At the HSE06 (relaxed in HSE06) level, N on O's site in amorphous InGaZnO4 of low density (4.75 g/cm³) (at an O site originally bonded to Ga at 1.88 Å, Zn at 2.01 Å, In at 2.26 Å, In at 2.45 Å) (remark: a learned potential made the glass; not checked against measurements, and a related check on crystals missed; the RPA puts such levels lower in energy; one site in one model) shows an Ec − ε(+1/−1) of 0.80 eV.